Calculated properties

r²SCAN gives TiInF6 (space group R-3) a lowest optical phonon at the zone centre (negative if imaginary) of -885.1 cm⁻¹. PBEsol predicts that BaCu2S2 (space group I4/mmm) has a lowest optical phonon at the zone centre (negative if imaginary) of 75.41 cm⁻¹. r²SCAN gives Al11InO17 (space group P63/mmc) (+2% biaxial strain parallel to (10-10), zero out-of-plane strain) a lowest optical phonon at the zone centre (negative if imaginary) of 35.11 cm⁻¹, a mean electronic relative permittivity of 3.069 and a long-wavelength refractive index (mean over directions) of 1.752. LDA gives Fe2HfIn (space group P4/mmm) a lowest optical phonon at the zone centre (negative if imaginary) of 117.2 cm⁻¹. PET-OMat-S (machine-learned potential) predicts that ordered Sc0.5In0.25Al0.25N (space group P4mm) has a lowest optical phonon at the zone centre (negative if imaginary) of -180.7 cm⁻¹. MACE-MPA-0 (machine-learned potential) predicts that BaGe2Ni (space group R-3m) has a lowest optical phonon at the zone centre (negative if imaginary) of 87.99 cm⁻¹. LDA predicts that Ru2CoPtNi2 (space group P4mm) has a lowest optical phonon at the zone centre (negative if imaginary) of 91.89 cm⁻¹. PBEsol gives Au5Li (space group P-62m) a lowest optical phonon at the zone centre (negative if imaginary) of 50.86 cm⁻¹.